DFT results

DFT-r2SCAN predicts that hexagonal InGaO3 (+2.25% shear, axes [1-100] and [0001]) has an energy difference ΔE with respect to the unstrained lattice of 1.827 meV atom⁻¹ and a τ of 2.251 GPa. DFT-PBEsol gives intermetallic Lu3Co2Zn [P4/mmm, No. 123] a near-Fermi-level density of states (DOS, window half-width ≈ 0.2 eV) of 0.567 states/eV per atom, a spin polarisation in the vicinity of the Fermi level of 9.58 %, a shear modulus (VRH average) of 52.32 GPa, a Hill Young's modulus E_H of 132.5 GPa, an elastic stiffness c11 of 177.2 GPa and an elastic stiffness c12 of 51.31 GPa. HSE06+D3 predicts that SnTeS4 [P2/m, No. 10] (+3% shear, axes [100] and [010]) (remark: doubtful) has a directionally averaged hole effective mass (harmonic mean) of 0.648 m_0. PET-OMat-S (machine-learned potential) predicts that ordered CsMgZn3As1.5P1.5 [Fmm2, No. 42] (ordered Fmm2 structure with 57% unlike-atom pairs) has a mean atomic volume of 24.0 Å³ per atom. MACE-MPA-0 (machine-learned potential) gives intermetallic Fe8Rh3Pd2Ni3 [Amm2, No. 38] a mean atomic volume of 13.0 Å³ per atom. DFT-PBEsol predicts that the lead zirconium nitride PbZrN2 [R-3m, No. 166] has an elastic stiffness c33 of 318.7 GPa, an elastic stiffness c44 of 77.85 GPa, a ν_VRH of 0.246, a polycrystalline longitudinal elastic wave velocity v_l of 5.578 km/s, a v_t (polycrystal) of 3.237 km/s and a Debye temperature derived from elastic moduli of 438.6 K. DFT-HSE06 gives ordered Na0.5K2.5P [P3m1, No. 156] (remark: doubtful) a directionally averaged hole effective mass (harmonic mean) of 1.604 m_0. DFT-HSE06 predicts that YSiGe [P6/mmm, No. 191] has a calculated energy gap of 0.00 eV.